Compound & Case & Functional & Remark & (0/-1) charge transition level above the VBM of monoclinic HfO$_2$ [eV] \\
\hline
an O vacancy with added F near the interface of monoclinic HfO2(001) on amorphous SiO2 & 0.6 Å into the amorphous SiO2 from interface 1 & TASK & one site in one model; a metastable level in HSE06; includes a wider rearrangement of the stack; its depth differs with its charge; the same calculation in HSE06 missed its lab check & 3.79 \\